Simulation summary

1. m-zirconium oxide, (Cl_O–C_O) defect complex, charge +3, on the O site with 3 Zr at 2.05 to 2.16 Å, atom: C with 2 O at 1.44 to 1.53 Å and 5 Zr at 2.44 to 2.83 Å, part of the defect: r²SCAN ΔSCF (remark: such values missed their lab check; less sure, as charge may have moved towards the hole) C 1s core-level binding energy shift relative to interstitial C in charge state +4 -6.11 eV, core-hole screening contribution to the C 1s binding-energy shift with respect to the carbon interstitial with charge +4 -1.39 eV
2. gas-phase dipolar dissociation e⁻ + TiCl4(thf) → TiCl4⁻ + THF⁺ + e⁻, thf: tetrahydrofuran: B2GP-PLYP-D3(BJ)//ωB97X-D3(BJ) (remark: not checked against measurements) thermodynamic threshold energy at 0 K 7.34 eV
3. zinc-blende SiGe, Ni_Si, ordered alloy, lowest-energy configuration for each charge state: r2SCAN (remark: the same atoms are lower as another defect; the spin is unsure; not checked against measurements) (−/0) acceptor level above the valence band 0.38 eV, pressure coefficient of the (0/-1) transition level relative to the valence band maximum -5 meV/GPa, pressure coefficient of the (0/-1) transition level relative to the conduction band, as depth below the CBM -13 meV/GPa
4. beta-carborundum, Mn_Si, 3C polytype, charge -2, spin 5/2, about Td symmetry, nucleus: C with 4 Si at 1.88 to 1.90 Å, 3.61 Å from the atom with the most spin, mean of 12 alike: HSE06 ¹³C hyperfine tensor eigenvalue with the smallest absolute value -0.27 MHz, ¹³C hyperfine tensor eigenvalue with the second-largest absolute value -0.29 MHz, ¹³C hyperfine principal value A_zz (largest in magnitude) 0.85 MHz, part of the ¹³C hyperfine constant a_iso due to core-electron spin polarization -0.05 MHz